DFT results

Crystal	Symmetry	Case	Theory	Result
HfSc2Pt2Ag3	Amm2	at 20 GPa	OFR2	DOS within ~0.2 eV of E_F 0.516 states/eV per atom
Al2Ag2STe3	P1, #1	-	PBEsol	cell volume per atom 27 Å³ per atom